According to r2SCAN shifted to the HSE06 gap, orthorhombic zinc orthostannate in Cmmm has a calculated onset above band gap of 0.15 eV, an onset of direct absorption at 10 per μm of 3.91 eV, a direct absorption at 589 nm of 0.00 per μm and an efficiency of an ideal solar cell 0.5 μm thick by direct absorption of 8.8 %. According to r2SCAN+rVV10 shifted to the HSE06 gap, monoclinic Sr2PbSnSe4 in P2/m has a calculated onset above band gap of 0.46 eV, an onset of direct absorption at 10 per μm of 2.96 eV, a direct absorption at 589 nm of 0.68 per μm and an efficiency of an ideal solar cell 0.5 μm thick by direct absorption of 17.3 %.